Calculated properties

RPBE run on Ta_3 cluster on the clean NiAl(110) surface, minimum-energy configuration found, non-reacted with the surface (remark: the same calculation in r2SCAN+rVV10 missed its lab check) finished: energy gain per atom on clustering of isolated adatoms (positive if clustering is favourable) = 1.06 eV, dissociation energy for loss of one atom as an isolated adatom = 2.11 eV, formation energy per atom with respect to bulk metal = 1.88 eV, binding energy per atom relative to free atoms (positive = bound) = 5.60 eV
r2SCAN ΔSCF on r2SCAN+rVV10 geometries run on aminated (001) surface of monoclinic HfO2 with 3.8 bridging NH2 and 3.8 bridging OH groups per nm², Cl atom (bonded to N of the surface) of reacted Cl2 (split into Cl (on Hf) and Cl (on N)), surface coverage 0.95 nm⁻² (remark: not checked against measurements; the surface is metastable, as it has a lower form; other products may be lower) finished: chlorine 2p3/2 binding energy shift excluding final-state relaxation (measured from Cl bonded to one neighbouring Cl in Cl2 vapour) = -1.72 eV
PBEsol on HSE06 geometries run on β-Si3N4, Hg dopant on a Si site (Hg_Si), charge 0, spin 1, about Cs symmetry, nucleus: Hg with 4 N at 2.04 to 2.16 Å, part of the defect, 2.16 Å from the atom with the most spin (remark: the isotropic part lacks core polarization) finished: Fermi contact hyperfine coupling of ¹⁹⁹Hg = -202 MHz, anisotropic ¹⁹⁹Hg hyperfine constant b (A∥ = a + 2b) = 36.5 MHz
transition-state theory on PBEsol run on a single Ta adatom on Au(111) under 1.5% of biaxial tension (remark: not checked against measurements; the adatom is metastable, as it's lower once it enters or rearranges the surface; the prefactor is assumed, and may be tenfold off; only a scale, as the barrier is under 3 kT) finished: site-to-site jump frequency per path along the easiest direction at 400 °C = 8.2e+11 s⁻¹
ωB97X-D3(BJ) run on gas-phase oxidative addition IrCp + H2O → IrHCp(OH) finished: atomic charge of Ir in the first reactant from Hirshfeld population analysis = 0.05 e, length of the oxygen–hydrogen bond that reacts in the second reactant = 0.96 Å, Mayer bond index for the O-H bond that reacts in the second reactant = 1.00, q_Hirshfeld(O) in reactant 2 = -0.33 e
rev-vdW-DF2 run on pristine TiC(100), ordered monolayer of the thiol C12H26S (R-SH → RS* + ½ H2, R = dodecyl), 2-molecule cell, 4.29 molecules/nm² (remark: this kind of calculation missed its lab check) finished: molecular layer thickness, taken as the vertical distance from the uncoated surface's top atom to the layer's top atom, H not counted = 12.6 Å
HSE06 at r2SCAN's lattice run on zinc-blende Si0.5Ge0.5, B dopant on a Ge site complexed with interstitial O (B_Ge–O_i), an ordered alloy, charge -1, Cs symmetry, local vibrational mode: the 3rd highest of 11, an asymmetric Si-B-Si stretch finished: harmonic vibrational frequency (64-site supercell, single k-point) = 618 1/cm
HSE06 run on baddeleyite (ZrO2), Si dopant on a Zr site complexed with an O interstitial (Si_Zr–O_i), charge -1, spin 1/2, about C1 symmetry, nucleus: Zr with 7 O at 2.08 to 2.21 Å, 3.28 Å from the atom with the most spin (remark: this charge is never the stable one; the isotropic part is numerically unsure by about 3 MHz; the isotropic part lacks core polarization) finished: isotropic ⁹¹Zr HFCC = 5.50 MHz
LAK on r2SCAN geometries run on low-density amorphous InGaZnO4 (5.24 g/cm³), Ga atom (bonded to 4 O; 3.90 Å from the defect) at an O vacancy with one H 3.7 Å away (charge -1; as H on metal; the missing O was bonded to 1 In and 2 Zn; the metals nearest to the vacant site are In at 1.7 Å, Zn at 1.8 Å, Zn at 1.9 Å, Zn at 2.5 Å and Zn at 3.2 Å) (remark: such values missed their lab check; a learned potential made the glass; metals trap two of the electrons, and in HSE06 such forms are almost never as stable as charge +1; the sign means little, as η is near 1) finished: ⁷¹Ga C_Q = 15.2 MHz
optB88-vdW//rev-vdW-DF2 run on Al(C2H5)3 adsorbate on the Al termination of Al3Ti(110) with an existing CH3CH(CH3)O adlayer (2.9 CH3CH(CH3)O nm⁻²), periodic surface cell of 1.4 square nanometres (remark: the same calculation in rev-vdW-DF2 missed its lab check on clean surfaces; an adsorbed state may be short-lived) finished: binding energy to the surface (negative if bound) = -1.26 eV
HSE06 run on GaN, Ca dopant on a Ga site complexed with a F dopant on a N site (Ca_Ga–F_N), charge 0, spin 1/2, about C1 symmetry, nucleus: N with 4 Ga at 1.93 to 1.96 Å, 1.96 Å from the atom with the most spin, the higher in isotropic coupling's size of 2 such (remark: this charge is never the stable one) finished: integrated p spin density inside the atomic PAW sphere = 0.056 electrons
r2SCAN run on amorphous indium gallium zinc oxide with an atomic ratio of In:Ga:Zn = 3:1:1, Ga atom (bonded to 4 O at 1.78 to 1.94 Å), defect-free, melt-quenched sample 5 (remark: such values missed their lab check; a learned potential made the glass) finished: ⁷¹Ga C_Q = 21.7 MHz, quadrupolar asymmetry parameter η_Q = 0.73
ωB97M-V//ωB97X-D3(BJ) run on gas-phase insertion MoHCp(CO)3 + SiF2 → Mo(SiHF2)Cp(CO)3 finished: κ_Eck at 100 °C for the highest-lying TS = 1, κ_Eck at 200 °C for the highest-lying TS = 1, κ_Eck at 300 °C for the highest-lying TS = 1, κ_Eck at 400 °C for the highest-lying TS = 1
r2SCAN run on MgZnO2 (Pmc21), P on O's site, an ordered alloy, on the 2a site with 2 Mg + 2 Zn neighbours at a mean 1.98 Å (remark: the spin is unsure) finished: number of unpaired electrons (q = +7) = 0.0, number of unpaired electrons (q = +5) = 0.0, number of unpaired electrons (q = +3) = 0.0, number of unpaired electrons (q = 0) = 1, number of unpaired electrons (q = -1) = 0.0, on-site magnetic moment of P in the 0 charge state, integrated over the PAW sphere = 0.33 μB
ωB97M-V/SMD//B3LYP-D4 run on oxidation reaction of Si(GeH3)2(OH)-GeH3 (cluster representation of SiGe) at its Si–Ge bond with the aqueous H2O2/F⁻ system, nonconcerted oxidation, 3 additional explicit H₂O, 1 M preformed etchant complex (remark: this method missed its lab check; ωB97M-V's barriers for Ge and SiGe are far above those from measured etch rates) finished: ΔG‡ at 25 °C (maximum rise in G from the reactants or any prior minimum) = 79.2 kJ/mol, per-bond log10 TST rate (rate in s⁻¹) for 1 M preassociated etchant at T = 25 °C = -1.1
HSE06 on r2SCAN geometries run on amorphous In-Ga oxide (In:Ga = 1:5), Ga atom (bonded to 4 O at 1.81 to 1.86 Å), defect-free, quenched sample 6 (remark: such values missed their lab check; a learned potential made the glass) finished: ⁷¹Ga C_Q = -17.6 MHz
r2SCAN run on amorphous indium gallium zinc oxide with an atomic ratio of In:Ga:Zn = 2:3:1, O atom (bonded to 3 Ga; 2.89 Å from the defect) at an O vacancy holding one H (charge +1; as H on metal; the missing O was bonded to 2 In and 2 Ga; nearest metals Ga at 1.9 Å, Ga at 2.2 Å, In at 2.4 Å, In at 2.4 Å and Zn at 3.5 Å) (remark: such values missed their lab check; a learned potential made the glass) finished: nuclear quadrupole coupling constant C_Q of ¹⁷O = 6.35 MHz, quadrupolar asymmetry parameter η_Q = 0.20
r2SCAN+rVV10//rev-vdW-DF2 run on conversion of adsorbed NH3 to adsorbed NH2 plus adsorbed hydrogen on Ir(211) covered beforehand by 1.6 hfac per nm², 1.82 nm² cell, hfac: hexafluoroacetylacetonate (remark: not checked against measurements) finished: ΔE_rxn (species adsorbed separately) = -0.38 eV
TASK run on near-interfacial H_i defect in the SiO2-on-4H-SiC(1-100) structure, 5.6 Å into the 4H-SiC from interface 2, bonded to 1 C at charge +1, bonded to 4 Si at charge -1 (remark: one site in one model; shallow levels aren't counted) finished: most stable defect charge state at the valence-band edge of 4H-SiC = 1 e, stable charge state at the CBM of 4H-SiC = -1 e
r2SCAN on r2SCAN+rVV10 geometries run on γ-InSe:Zn (R3m) with 3.12% of In replaced by Zn (5.3 × 10^20 cm^-3), bulk layered crystal, periodic neutral dopants, site beside 3 Se and 1 In (lower half of its layer, along z), undoped r2SCAN+rVV10 lattice, site symmetry 3m, no SOC (remark: not checked against measurements; another form is close in energy, and other methods may prefer it) finished: hole–dopant scattering potential (rms matrix element × cell volume) for states 0.52 Å⁻¹ apart and 0.36 eV from the band edge = 160 eV Å³
r2SCAN run on extra Y atom in OSG (SiCOH) with a CH3:Si ratio of 1:3, charge state q = +2, lowest-energy site per supercell, averaged over supercells (remark: the glass is a bond-switching model) finished: Q_B(Y) = 2.11 e, N↑ − N↓ = 1 μB
transition-state theory on ωB97M-V//r2SCAN+rVV10 with a CCSD(T) cluster correction run on Ge(111) with one F on each top Ge atom, etch step (*Ge)3GeF + MeOH(g) → (*Ge)3Ge(OCH3) + HF(g) (MeOH replacing F), in-plane supercell area: 1.25 nm2 (remark: r2SCAN+rVV10 missed its lab check on barriers) finished: log10(rate/s⁻¹) per free site, from the gas at 1 Torr and 25 °C = 1.7, log10(rate/s⁻¹) per free site, from the gas at 1 Torr and 250 °C = 1.3, log10(rate/s⁻¹) per free site, from the gas at 1 Torr and 600 °C = 1.2, log10 of the first-order rate constant in s⁻¹ for reaction of the adsorbed reactant at 25 °C = 3.4, log10 of the first-order rate constant in s⁻¹ for reaction of the adsorbed reactant at 250 °C = 7.3, log10 of the first-order rate constant in s⁻¹ for reaction of the adsorbed reactant at 600 °C = 9.4
r2SCAN run on Mo substituting for Ru at the coincidence interface of RuAl(110) with Si-terminated 3C-SiC(111), one solute atom per 1.64 nm², matched at 13:20 surface cells, rotated by 16.1°, SiC strained by 0.8% and -1.3% (remark: not checked against measurements; an idealized interface, with no sites tried inside the SiC; the host has moments that may be an artifact; includes a transfer of charge that parted faces wouldn't have) finished: energy of segregation to the SiC free surface created by fracture, from a substitutional site in bulk RuAl (negative if exothermic) = 0.60 eV
rev-vdW-DF2//r2SCAN+rVV10 run on EtSH adsorbed on Si(100)-(2×1), with one Br on each dimer atom, molecular adsorbate, areal density 0.85 nm⁻² (remark: not checked against measurements) finished: ΔE_ads (negative means binding) = -0.27 eV
vdW-DF2 run on MgCp2 adsorbed on bare θ-TaN(0001), ending in Ta, molecular adsorbate, areal density 1.12 nm⁻² (remark: the same calculation in r2SCAN+rVV10 missed its lab check; partly dissociated, with a bond stretched by over 18%; the surface is metastable, as it has a lower form; at best metastable, as a reacted form is lower in r2SCAN+rVV10) finished: ΔE_ads (negative means binding) = -1.92 eV
r2SCAN+rVV10 run on dried amorphous SiO2, with strained, exposed Si and 1.4 free OH per nm², reaction O-H* + AlMe3 → O-AlMe2* + CH4 (first ligand exchange), 1.45 nm² simulation cell (remark: this method missed its lab check on barriers; one patch of a glass that a learned potential made) finished: activation energy from the adsorbed state = 0.38 eV, apparent activation energy (TS relative to the separated reactants) = -0.66 eV, energy barrier of the reverse surface reaction, from adsorbed products = 1.77 eV
HSE06 on r2SCAN+rVV10 geometries run on Zn-doped tetragonal (P42/nmc) ZrO2 with Zn on 3.12% of cation sites and compensating vacancies on 1.56% of O sites, Zr31ZnO63 SQS supercell, one configuration, matched to the polar phase's (001) plane at -2% biaxial strain, own lowest-energy orientation (remark: the same calculation in r2SCAN+rVV10 missed its lab check) finished: relative energy (polar Pca2_1 film = 0) = 10.9 meV per formula unit
PBEsol on HSE06 geometries run on GaAs, Be dopant on a Ga site complexed with an O dopant on an As site (Be_Ga–O_As), charge -1, spin 1/2, about Cs symmetry, nucleus: Ga with 4 As at 2.44 to 2.46 Å, 4.06 Å from the atom with the most spin (remark: this charge is never the stable one; the isotropic part lacks core polarization) finished: gallium-69 contact hyperfine constant = 97.7 MHz, ⁶⁹Ga anisotropic hyperfine parameter b (A∥ = a + 2b) = 5.32 MHz
HSE06 on r2SCAN geometries run on amorphous indium gallium oxide with an atomic In:Ga ratio of 3:1, O atom (bonded to 3 In and 1 Ga at 1.91 to 2.49 Å), defect-free, melt-quenched sample 6 (remark: such values missed their lab check; a learned potential made the glass) finished: nuclear quadrupole coupling constant C_Q of ¹⁷O = -1.16 MHz
r2SCAN run on tungstenite (WS2) (P63/mmc, no. 194), interstitial H (H_i), M_tot = 1 μ_B at q = 0, M_tot = 0 μ_B at q = -1 (remark: such energies were too low in their lab check) finished: vertical photoluminescence energy for electron capture at charge 0 = 0.10 eV, vertical optical transition energy for electron ionization at q = -1 = 0.29 eV, vertical emission energy for radiative hole capture at charge state -1 = 0.80 eV, vertical valence-band-to-defect transition energy, initial charge 0 = 0.99 eV
r2SCAN+rVV10 run on F on S's site in free-standing monolayer SnS (puckered) finished: stable defect charge q (E_F = midgap) = 1 e
HSE06 on r2SCAN geometries run on amorphous In2O3, O atom (bonded to 4 In at 2.13 to 2.41 Å), defect-free, melt-quenched sample 6 (remark: such values missed their lab check; a learned potential made the glass) finished: nuclear quadrupole coupling constant C_Q of ¹⁷O = 2.76 MHz